First-principles data

Q: What does HSE give for NiRh2YB (P4/mmm, No. 123) (+1% strain applied along the [100] axis) (remark: without LO-TO splitting)?
A: The ω_max(Γ) is 509 cm⁻¹.

Task: estimate the GGA-PBEsol result for GaCuBa (P-6m2, No. 187).
Answer: basal-plane resistivity scaling figure of merit (ρ0λ) 16.33 10⁻¹⁶ Ω m² and ρ × λ parallel to the c axis 10.75 10⁻¹⁶ Ω m²

Task: estimate the r²SCAN result for BiTlAg2Cl6 (R3, No. 146) (+3% biaxial strain in (0001), no Poisson relaxation).
Answer: mean nearest-neighbour distance 2.745 Å, minimum first-shell distance around Cl 2.664 Å and first-shell Cl bond distance (max.) 3.247 Å

Task: estimate the r²SCAN result for InGa3As4 (Pm).
Answer: calculated electronic band gap 0.44 eV
Measurements on In0.25Ga0.75As (alloy, F-43m) find a band gap of 1.18 eV (film, strained on GaAs, optical measurement).